Simulation summary

P(O) in monoclinic hafnium oxide (on the O site with 3 Hf neighbours at a mean 2.08 Å, net spin 0 μB at charge +5 and 1 μB at charge +4, in a metastable form at charge +4) was studied in r2SCAN (remark: it has rearranged away from the named sites; one charge is never the lowest (negative U); such values missed their lab check), where its ΔE_rel at q = +5, initial geometry q = +4 equals 2.23 eV, its dimensionless Huang–Rhys coupling constant S for the defect relaxing in charge state +5 from its charge +4 geometry equals 43, its accepting-mode phonon energy ħΩ for charge state +5, along the +5/+4 configuration coordinate equals 49 meV, its ΔE_rel at q = +4, initial geometry q = +5 equals 1.33 eV, its dimensionless Huang–Rhys coupling constant S for the defect relaxing in charge state +4 from its charge +5 geometry equals 45 and its accepting-mode phonon energy ħΩ for charge state +4, along the +5/+4 configuration coordinate equals 25 meV.